Computed values

## Mn3 Pt12 Zr1 in P4/mmm, tetragonal
r2SCAN results
field gradient Vzz (Zr): -0.66 ×10²¹ V/m²
field gradient's asymmetry (Zr): 0.00
quadrupole coupling size (Zr): 2.82 MHz
highest NQR line (Zr): 0.845 MHz

## F11 Nb2 Sn1 in Ibam, orthorhombic
r2SCAN results
field gradient Vzz (Sn): -1.39 ×10²¹ V/m²
field gradient's asymmetry (Sn): 0.18
field gradient Vzz (Nb): -8.04 ×10²¹ V/m²
field gradient's asymmetry (Nb): 0.89
quadrupole coupling size (Nb): 62.2 MHz
highest NQR line (Nb): 9.67 MHz

## I7 La3 Se1 in P3m1, trigonal
r2SCAN+rVV10 results
field gradient Vzz (La): 3.38 ×10²¹ V/m²
field gradient's asymmetry (La): 0.78
quadrupole coupling size (La): 16.9 MHz
highest NQR line (La): 3.38 MHz
field gradient Vzz (Se): 1.89 ×10²¹ V/m²
field gradient's asymmetry (Se): 0.00

## Ba1 In2 Pd3 in Cmcm, orthorhombic
r2SCAN results
field gradient Vzz (Ba): 6.08 ×10²¹ V/m²
field gradient's asymmetry (Ba): 0.93
quadrupole coupling size (Ba): 34.7 MHz
highest NQR line (Ba): 19.7 MHz
field gradient Vzz (In): -5.01 ×10²¹ V/m²
field gradient's asymmetry (In): 0.39

## Ag2 Co1 Se8 Sn3 in R-3m, rhombohedral
r2SCAN results
field gradient Vzz (Sn): -3.89 ×10²¹ V/m²
field gradient's asymmetry (Sn): 0.62

## BaLaSb2Se6 in P21/c
r2SCAN+rVV10 results
field gradient Vzz (Ba): 6.28 ×10²¹ V/m²
field gradient's asymmetry (Ba): 0.21
quadrupole coupling size (Ba): 35.9 MHz
highest NQR line (Ba): 18.1 MHz
field gradient Vzz (La): 4.74 ×10²¹ V/m²
field gradient's asymmetry (La): 0.98

## Cu2 O5 Y2 in C2/m, monoclinic
r2SCAN+U results
field gradient Vzz (Y): 5.26 ×10²¹ V/m²
field gradient's asymmetry (Y): 0.41
field gradient Vzz (Cu): -3.57 ×10²¹ V/m²
field gradient's asymmetry (Cu): 0.78
quadrupole coupling size (Cu): 19.0 MHz
highest NQR line (Cu): 10.4 MHz

## B2 S4 Sr1 in R-3, rhombohedral
r2SCAN results
field gradient Vzz (B): 2.51 ×10²¹ V/m²
field gradient's asymmetry (B): 0.25
quadrupole coupling size (B): 2.46 MHz
highest NQR line (B): 1.24 MHz

## VCo5Ga2 in I4/mmm
r2SCAN results
field gradient Vzz (V): 1.22 ×10²¹ V/m²
field gradient's asymmetry (V): 0.00
quadrupole coupling size (V): 1.54 MHz
highest NQR line (V): 0.329 MHz
field gradient Vzz (Ga): -3.56 ×10²¹ V/m²
field gradient's asymmetry (Ga): 0.00

## Ag1 Ba8 in I4/mmm, tetragonal
r2SCAN results
field gradient Vzz (Ag): 4.12 ×10²¹ V/m²
field gradient's asymmetry (Ag): 0.00

## Ni15Cu4Ge in P4/mmm
r2SCAN results
field gradient Vzz (Ge): -0.45 ×10²¹ V/m²
field gradient's asymmetry (Ge): 0.00
quadrupole coupling size (Ge): 2.14 MHz
highest NQR line (Ge): 0.357 MHz

## C$_{20}$H$_8$CoN$_6$S$_8$ in P-1, triclinic
r2SCAN+rVV10 results
field gradient Vzz (Co): 7.00 ×10²¹ V/m²
field gradient's asymmetry (Co): 0.76
quadrupole coupling size (Co): 71.1 MHz
highest NQR line (Co): 14.3 MHz